First-principles data

## tetragonal ZrNb2O [No. 129], spin-orbit: if heavy
linear response in r2SCAN results
EPC constant λ (r2SCAN, SOC-corrected where applicable): 1.18

## Fe3Cu2Au3 [P4/mmm]
DFT-r2SCAN results
E_form: 0.01 eV atom⁻¹

## monoclinic Cs2RbKHf2Mo2N8 (011) [No. 4]
DFT-r2SCAN results
specific surface energy: 1.18 J/m²

## cubic Ra2U2O7 [No. 227]
r2SCAN+U results
calculated band gap: 0.79 eV

## orthorhombic Pd5Cu2In2 [No. 65], spin-orbit: if heavy
phonons alone in r2SCAN, at 300 K results
phonon-limited electrical resistivity at room temperature (r2SCAN, including any spin-orbit correction): 7.53 micro-ohm cm
conduction-electron mean free path at room temperature calculated with r2SCAN plus any correction for spin-orbit interaction: 23.3 nm

## tetragonal Ta2VRe2 [No. 139]
DFT-PBEsol results
ρ(300 K) with SOC for 8 nm × 8 nm wire: 21.8 micro-ohm cm

## trigonal HfRuP8 [No. 163]
DFT-r2SCAN results
mean atomic volume: 16.6 Å3/atom

## monoclinic Cs2Ag2Cu2TaVTe8 [No. 3]
Boltzmann equation in r2SCAN+rVV10 results
fractional contribution of intermode tunnelling to κ_ph at room temperature from the phonon Boltzmann equation in r2SCAN: 11.00 %
κ_L anisotropy (max/min) at room temperature from the r²SCAN phonon BTE: 2.83
r2SCAN BTE phonon thermal conductivity κ_ph in the direction of poorest heat conduction at room temperature: 0.32 W/(m·K)
mean ratio of phonon line width to phonon frequency at room temperature (DFT-BTE, r2SCAN): 2.60 %
average lattice thermal conductivity at room temperature (r2SCAN+rVV10): 0.67 W/(m·K)